Calculated properties

tetragonal Na2Ti2As2O (I4/mmm) by r²SCAN → average on-site harmonic force constant for sodium 34 N/m, average on-site harmonic force constant for titanium 155 N/m, average on-site harmonic force constant for arsenic 108 N/m, average on-site harmonic force constant for oxygen 188 N/m
orthorhombic MgZnSe2 (Pmn21) by r2SCAN+rVV10 → average on-site harmonic force constant for magnesium 105 N/m, average on-site harmonic force constant for zinc 95 N/m, average on-site harmonic force constant for selenium 126 N/m